## cubic RuAl(100) on monoclinic ZnSiO3(010)
r²SCAN+rVV10 results
remark: this method failed a lab check: work of separation
work of separation: 1.58 J m-2

## hexagonal Pt2Ge(11-21) on orthorhombic NiSi(111)
r²SCAN+rVV10 results
work of separation: 3.15 J m-2
minimum interfacial distance: 2.31 Å
work function of the film minus that of the substrate: 0.735 eV

## Pmn21 Cu2MgSiS4(010) on Fm-3m MgO(100)
r²SCAN+rVV10 with HSE06 band edges results
valence-band edge of the film above that of the substrate: 0.165 eV
conduction-band edge of the film above that of the substrate: -3.42 eV

## Fe5Co3 (space group Im-3m)
DFT-r2SCAN results
density: 8.30 g/cm^3
decomposition energy ΔE_d (compound minus competing phases): -1 meV per atom
E_coh: 4.87 eV per atom
density of states at the Fermi level: 0.24 per eV per atom

## trigonal TiTe2(0001) on tetragonal AlGaAs2(112) [zincblende (110)]
r²SCAN+rVV10 results
remark: this method failed a lab check: work of separation
work of separation: 0.253 J m-2

## P-4m2 AlInAs2(112) [zincblende (110)] on Pmc21 InGaN2(100) [wurtzite (11-20)]
r²SCAN+rVV10 with HSE06 band edges results
valence-band edge of the film above that of the substrate: 0.990 eV
conduction-band edge of the film above that of the substrate: 0.793 eV

## cubic CeO2(111)/cubic GaAs(111)B heterojunction, lattice match 2
r²SCAN+rVV10 with HSE06 band edges results
valence-band edge of the film above that of the substrate: -2.50 eV
conduction-band edge of the film above that of the substrate: -0.325 eV

## Li/Ge(001) interface
r²SCAN with HSE06 band edges results
φ_Bn: 0.103 eV
φ_Bp: 0.549 eV

## hexagonal Re(10-10) on orthorhombic FeB(001)
r²SCAN+rVV10 results
work of separation: 4.67 J m-2
minimum interfacial distance: 2.09 Å
work function of the film minus that of the substrate: 0.117 eV

## cubic HfC(100) on fcc Au(111), lattice match 2
r²SCAN+rVV10 results
work of separation: 2.02 J m-2
minimum interfacial distance: 2.22 Å
work function of the film minus that of the substrate: -0.993 eV

## cubic TiN(100) on tetragonal Ba2PbO4(001)
r²SCAN+rVV10 results
remark: this method failed a lab check: work of separation
work of separation: 1.98 J m-2

## hexagonal Dy(10-11)/cubic KHgF3(110)
r²SCAN+rVV10 with HSE06 band edges results
remark: this method failed a lab check: a barrier's change between two metals on one substrate; 4f levels left out
φ_Bn: -0.0256 eV
φ_Bp: 2.19 eV